r2SCAN predicts that CsRb2Np3O12 (R-3m) has an electrons per atom (filled shells, Cs 5p) of 5.9, a band centre from the valence band top (filled shells, Cs 5p) of -6.25 eV, an electrons per atom (filled shells, Rb 4p) of 6.0, a band centre from the valence band top (filled shells, Rb 4p) of -9.34 eV, an electrons per atom (filled shells, Np 6d) of 1.7 and a band centre from the valence band top (filled shells, Np 6d) of -3.41 eV. r2SCAN+rVV10 gives NbIrS₄ (Pmn2₁, #31) an electrons per atom (filled shells, Ir 5d) of 7.4, a band centre from the valence band top (filled shells, Ir 5d) of -3.49 eV, an electrons per atom (filled shells, Nb 4d) of 3.9, an electrons per atom (filled shells, S 3p) of 4.4 and a band centre from the valence band top (filled shells, S 3p) of -3.35 eV. r2SCAN predicts that V₄ZnAsN₂ (P-6m2, #187) has an electrons per atom (filled shells, As 4p) of 3.5, a band centre from the Fermi level (filled shells, As 4p) of -4.51 eV, an electrons per atom (filled shells, N 2p) of 4.1 and a band centre from the Fermi level (filled shells, N 2p) of -6.44 eV. r2SCAN gives Ga₃V₈Mo₄S₂₄ (P1, #1) an electrons per atom (filled shells, Ga 4s) of 1.0, a band centre from the valence band top (filled shells, Ga 4s) of -8.38 eV, an electrons per atom (filled shells, Ga 4p) of 1.7, an electrons per atom (filled shells, V 3d) of 3.8, a band centre from the valence band top (filled shells, V 3d) of -2.21 eV and an electrons per atom (filled shells, Mo 4d) of 5.1. r2SCAN predicts that TiCuAuIn (F-43m, #216) has an electrons per atom (filled shells, In 5s) of 1.2, a band centre from the Fermi level (filled shells, In 5s) of -7.07 eV, an electrons per atom (filled shells, In 5p) of 2.9 and a band centre from the Fermi level (filled shells, In 5p) of -3.83 eV. r2SCAN+rVV10 gives C₂₆H₂₂CuN₄O₁₀ (P-1, #2) an electrons per atom (filled shells, N 2p) of 2.6, a band centre from the valence band top (filled shells, N 2p) of -6.57 eV, an electrons per atom (filled shells, H 1s) of 0.6, a band centre from the valence band top (filled shells, H 1s) of -6.46 eV, an electrons per atom (filled shells, Cu 3d) of 9.3 and a band centre from the valence band top (filled shells, Cu 3d) of -2.09 eV. r2SCAN predicts that HfNb3Ga2C2 (P3m1) has an electrons per atom (filled shells, Hf 5d) of 3.0, a band centre from the Fermi level (filled shells, Hf 5d) of -3.31 eV, an electrons per atom (filled shells, Nb 4d) of 4.1, a band centre from the Fermi level (filled shells, Nb 4d) of -3.21 eV, an electrons per atom (filled shells, Ga 4s) of 1.1 and a band centre from the Fermi level (filled shells, Ga 4s) of -6.42 eV. r2SCAN+rVV10 gives C₁₁H₁₂N₄O₇S (P1, #1) an electrons per atom (filled shells, C 2p) of 2.7, a band centre from the valence band top (filled shells, C 2p) of -5.18 eV, an electrons per atom (filled shells, H 1s) of 0.6, a band centre from the valence band top (filled shells, H 1s) of -5.92 eV, an electrons per atom (filled shells, O 2p) of 4.6 and a band centre from the valence band top (filled shells, O 2p) of -3.53 eV. r2SCAN predicts that Ti₃VGa₂N₂ (P3m1, #156) has an electrons per atom (filled shells, Ti 3d) of 2.7, a band centre from the Fermi level (filled shells, Ti 3d) of -2.67 eV, an electrons per atom (filled shells, V 3d) of 3.7, a band centre from the Fermi level (filled shells, V 3d) of -2.41 eV, an electrons per atom (filled shells, Ga 4s) of 1.2 and a band centre from the Fermi level (filled shells, Ga 4s) of -6.47 eV. r2SCAN gives Ca₂HfIr₄Ge₃ (P-4m2, #115) an electrons per atom (filled shells, Ge 4p) of 3.0 and a band centre from the Fermi level (filled shells, Ge 4p) of -4.09 eV. r2SCAN predicts that Sr₂Pd₆GaSn (C2/m, #12) has an electrons per atom (filled shells, Sn 5s) of 1.4, a band centre from the Fermi level (filled shells, Sn 5s) of -8.02 eV, an electrons per atom (filled shells, Sn 5p) of 2.9 and a band centre from the Fermi level (filled shells, Sn 5p) of -3.02 eV. r2SCAN predicts that YMnRuSi2 (I-4m2) has an electrons per atom (filled shells, Si 3p) of 3.0 and a band centre from the Fermi level (filled shells, Si 3p) of -3.52 eV.